First-principles data

Q: What does DD-RSH-CAM give for F in an interstitial position in ordered inverse spinel Zn2SnO4 (space group P4_122)?
A: The minimum F–Zn interatomic distance in charge state -1 is 1.89 Å.